Simulation summary

| Compound | Symmetry | Functional | Electrical resistivity of a square nanowire 8 nm wide at 300 K (with SOC) [μΩ-cm] |
|---|---|---|---|
| β-O2Re | - | DFT-PBEsol | 40.1 |
| Pt3Se3Te | R3m | DFT-PBEsol | 34.8 |
| CuLuNi2Zn2 | Cmmm | DFT-PBEsol | 15.5 |
| TaNbRe | I4mm | DFT-PBEsol | 17.5 |
| Bi2Tl | P6/mmm | DFT-PBEsol | 46.7 |
| HfN2Sc | R-3m | DFT-PBEsol | 23.9 |
| B5BeHf3 | P-62m | DFT-PBEsol | 22.3 |
| AuCdPd2 | P4/mmm | DFT-PBEsol | 17.0 |
| BiRh3Sn2 | P-62m | DFT-PBEsol | 11.6 |
| Pt5Te6 | R-3m | DFT-PBEsol | 31.2 |
| MoP | P-6m2 | DFT-PBEsol | 16.4 |